{"compound": "Y₂OS₂", "space_group": "P2₁/c", "system": "at 300 kelvin", "method": "DFT (r2SCAN)", "frequency at which the normalised accumulated lattice thermal conductivity for 100 nm crystallites reaches 50% [cm⁻¹]": 69, "frequency at which the normalised accumulated lattice thermal conductivity for 100 nm crystallites reaches 90% [cm⁻¹]": 192}
{"compound": "AgIn₃Sb₂Te₂", "space_group": "P4̄m2", "system": "at 300 kelvin", "method": "r²SCAN+rVV10", "frequency at which the normalised accumulated lattice thermal conductivity for 100 nm crystallites reaches 50% [cm⁻¹]": 39, "frequency at which the normalised accumulated lattice thermal conductivity for 100 nm crystallites reaches 90% [cm⁻¹]": 82}
{"compound": "Nd3Si2O8Cl", "space_group": "C2/c", "system": "at 300 K", "method": "DFT (r2SCAN)", "frequency at which the normalised accumulated lattice thermal conductivity for 100 nm crystallites reaches 50% [cm⁻¹]": 65, "frequency at which the normalised accumulated lattice thermal conductivity for 100 nm crystallites reaches 90% [cm⁻¹]": 421}
{"compound": "ZrP2Se6", "space_group": "R3", "system": "at 600 K", "method": "r²SCAN+rVV10", "frequency at which the normalised accumulated lattice thermal conductivity for 100 nm crystallites reaches 50% [cm⁻¹]": 35, "frequency at which the normalised accumulated lattice thermal conductivity for 100 nm crystallites reaches 90% [cm⁻¹]": 105}